Compound, Space group, System, Functional, Remark, ²⁷Al principal hyperfine constant Aii (smallest in magnitude) [MHz], ²⁷Al principal hyperfine constant Aii (middle in magnitude) [MHz], ²⁷Al principal hyperfine constant Aii (largest in magnitude) [MHz]
alpha-aluminum(III) oxide, -, "germanium–calcium complex (Ge(Al)–Ca(Al)), charge -1, spin 1/2, about C3 symmetry, nucleus: Al with 6 O at 1.85 to 2.00 Å, 3.54 Å from the atom with the most spin, mean of 3 alike", HSE, this charge is never the stable one; the isotropic part lacks core polarization, 2.78, 3.20, 5.13
wurtzite AlN, P63mc, "Zn on Al's site next to Zr on Al's site, charge -1, spin 1/2, about Cs symmetry, nucleus: Al with 4 N at 1.86 to 1.91 Å, 3.32 Å from the atom with the most spin, mean of 2 alike", HSE, the isotropic part lacks core polarization, 9.96, 10.8, 13.9